When the (110) surface of Sc3Zn2Ga [P4/mmm] (7.0 Å film) is calculated with r2SCAN+SOC, the N(E) within ~0.2 eV of EF is 0.879 states/eV per atom.

We ran HSE06 on triclinic ZnVO3 [P-1] and found that its calculated band-gap energy is 3.03 eV.

We ran EAM (force field) on hexagonal Ni5Cu [P-6m2] and found that its volume per atom is 11.2 A^3/atom.

We ran r2SCAN on Ni substituting for B in Cu2AlBSe4 [I-4] (1 in 4) and found that its energy of substitution is -0.07 eV.

We ran WC on orthorhombic Mg2GaSbN4 [Pmc21] (remark: doubtful: it includes the strain energy of another functional's geometry) and found that its E_f is -0.43 eV per atom.

We ran HSE06 on hexagonal Co2AgAl [P-6m2] and found that its total magnetic moment per atom is 0.92 μ_B/atom.

When GdPt2Ge2 [P4/nmm] is calculated with MS-B86bl, the N(E) within ~0.2 eV of EF is 0.508 states/eV per atom, the spin polarization near the Fermi level is -7.98 % and the maximum spin magnetic moment on a single atom is 6.886 μ_B.

When a neutral vacant F site (Va_F) in triclinic MnVP2O8F2 [P-1] (28-atom cell, from the pure elements) is calculated with r2SCAN+rVV10, the formation enthalpy is 3.32 eV.

When the tetragonal LaSnSe(100) surface [P4/nmm] (12.5 Å film) is calculated with r2SCAN, the N(E) within ~0.2 eV of EF is 0.541 states/eV per atom.

We ran optB88-vdW on WC-type niobium nitride and found that its N(E) within ~0.4 eV of EF is 0.159 states/eV per atom.

We ran HSE03 on the (110) surface of HfZr2NbN4 [P4/mmm] (6.7 Å film) and found that its N(E) within ~0.2 eV of EF is 0.333 states/eV per atom.

We ran HISS on Cu2GeTe3 [Cc] and found that its N(E) within ~0.4 eV of EF is 0.013 states/eV per atom.

When a slab model of the (110) surface of Sc2PdCu2 (about 12 Å thick (on the ordered crystal's own axes), with Au for the outermost Cu) is calculated with PBEsol, the N(E) within ~0.2 eV of EF is 0.590 states/eV per atom.

When a slab model of the (110) surface of Cs2Ga2As2O (about 8 Å thick (on the ordered crystal's own axes), with Rb for the outermost Cs) is calculated with PBEsol, the E_vac − E_VBM is 3.29 eV.

When the (100) surface of MoP2 [Cmc21] (4.7 Å film) is calculated with LDA, the workfunction is 4.45 eV.

When monoclinic Hf3TiV6Mo4 [Cm] is calculated with r2SCAN, the mean Ti–neighbor distance (14 nearest neighbors) is 2.884 Å and the mean Hf–neighbor distance (14 nearest neighbors) is 2.941 Å.

We ran HSE06 on a slab model of the (11-20) surface of Mn2ZnC (about 8 Å thick (on the ordered crystal's own axes), with Fe for the outermost Mn) and found that its total magnetic moment per atom is 1.32 μ_B/atom.

When the tetragonal LaZrPd2(110) surface [P4/mmm] (9.5 Å film) is calculated with r2SCAN, the workfunction is 3.04 eV.

We ran AM05 on a neutral vacant Ni site (VNi) (next to 4 Co, 4 Fe and 4 Ni) in orthorhombic FeCo2PtNi4 [Pmmm] (32-atom cell) and found that its N(E) within ~0.4 eV of EF is 1.224 states/eV per atom, its spin polarization near the Fermi level is -56.49 %, its total spin magnetic moment of the cell is 36.04 μ_B and its maximum spin magnetic moment on a single atom is 2.699 μ_B.

We ran PBEsol on a neutral vacant Ta site (VTa) in tetragonal TaMo7 [P4/mmm] (32-atom cell, Ta-rich) and found that its formation enthalpy is 3.95 eV.

We ran r2SCAN on Ge-site Pt (PtGe) in ilmenite-type zinc metagermanate (1 in 8) and found that its lattice parameter a is 5.001 Å, its cell length c is 13.84 Å, its ⟨d⟩ from the doped site to its 6 NNs is 2.006 Å and its volumetric strain based on volume per atom is 1.339 %.

We ran vdW-DF-cx on the rhombohedral MgSn4Te5(11-20) surface [R-3m] (6.6 Å film) and found that its workfunction is 4.46 eV.

When orthorhombic silicon disulfide is calculated with DD-r2SCANH, the calculated maximum bandgap in the neighbourhood of the Fermi energy is 4.836 eV and the calculated highest occupied to lowest unoccupied eigenvalue gap is 4.836 eV.

We ran r2SCAN on Mn-site Co (CoMn) in tetragonal MnAu5Al [P4/mmm] (1 in 4) (remark: doubtful: the run may have ended in a false, metastable or unconverged electronic or spin state) and found that its N(E) within ~0.4 eV of EF is 0.325 states/eV per atom, its spin polarization near the Fermi level is 7.57 % and its total spin magnetic moment of the cell is 2.385 μ_B.